| compound | symmetry | lab value | theory | result |
|---|---|---|---|---|
| K2WTcO6 | P4/mmm, No. 123 | - | HSE | computed E_gap 2.4 eV |
| CoThI6 | R3, No. 146 | - | r²SCAN+U+rVV10 | largest site-resolved magnetic moment 2.65 Bohr magnetons; saturation magnetisation μ_0M_s 0.00 T; energy of the lowest non-ferromagnetic order relative to the ferromagnetic state -1 meV per magnetic atom |
| Mn11Cu2Ga7 | P4/mmm, No. 123 | - | r²SCAN | atomic volume 14 Å3/atom |
| TlGaO2 | I-42d | - | HSE | computed E_gap 3.5 eV |
| Cs6EuTe4 | P-43m, No. 215 | - | GGA-PBE | computed lowest direct bandgap 0.26 eV |
| KVMoO6 | P-1, No. 2 | - | r²SCAN+rVV10 | bulk modulus 30 GPa |
| Cs2KNiF6 | I4/mmm, No. 139 | - | r²SCAN+U | formation energy from the elements -2.7 eV per atom |
| Sm2MnFeO6 | P21/c | - | r²SCAN | calculated density 7.25 g cm⁻³; ΔE vs. competing phases 14 meV per atom |
| CsInCl3 | Fm-3m, No. 225 | - | r²SCAN | formation energy from the elements -1.7 eV per atom |
| ilmenite-type MnGeO3 | R-3 | MnGeO3 (orthopyroxene, Pbca): density 4.777 g/cm³ (calculated from lattice constants, X-ray diffraction) | r²SCAN+U | calculated density 5.57 g cm⁻³ |
| Zn2CoMnO4 | Pm | - | r²SCAN+U+rVV10 | spin-spiral stabilization energy relative to the most stable collinear configuration 7.7 meV per magnetic atom; twist rate of the spin spiral 335 ° per nm; spin-spiral period 11 Å; angular deviation δθ from collinearity for the nearest twisted spin pair in the magnetic spiral 70 ° |
| Ra2AgO3 | P42/mmc | - | r²SCAN | mass loss as O2 in the first decomposition step 2.6 % |
| SrSnN2 | R-3m, No. 166 | - | PBE0 | magnetic moment per atom 0.0 μ_B/atom |
| LiNi3O3F | P4/mmm, No. 123 | - | r²SCAN+U | formation energy from the elements -1.6 eV per atom |
| NiRhZn2 | Fm-3m, No. 225 | - | r²SCAN | calculated density 9.72 g cm⁻³; ΔE vs. competing phases -25 meV per atom; cohesive energy (E_coh) 3.63 eV per atom; D(EF) 0.37 per eV per atom |
| Na2MgGeS4 | Pc | - | r²SCAN | calculated density 2.30 g cm⁻³; ΔE vs. competing phases 23 meV per atom; cohesive energy (E_coh) 3.59 eV per atom |